At the GGA-PBEsol level, RuRhPtAl3 in Amm2 (-3% biaxial strain in the (001) plane) shows a volume of 12.9 Å³ per atom.

According to GGA-PBEsol, ScBi2O4Br in P4/mmm, no. 123 has a volume of 16.1 Å³ per atom.

According to GFN1-xTB (tight binding), GaAl5As6 in C222, no. 21 has a volume of 22.1 Å³ per atom.

According to HSE06, PbGe9 in R3m, no. 160 has a volume of 24.6 Å³ per atom.

According to GGA-PBEsol, MgHg4STe4 in I-4m2, no. 119 (-1.5% biaxial strain parallel to (001)) has a volume of 32.0 Å³ per atom.

According to r²SCAN, Ti4VCo in P4/mmm, no. 123 has a volume of 14.9 Å³ per atom.

According to GGA-PBEsol, Mg2Zn3S3Te2 in R3m, no. 160 (ε_[1-100] = -1%, uniaxial) has a volume of 23.9 Å³ per atom.

According to mBEEF, AgCu2VSe4 in P-42m, no. 111 has a volume of 24.1 Å³ per atom.